We ran WC on NiCu3 (R-3m) and found that its DOS within ~0.4 eV of EF is 0.708 states/eV per atom.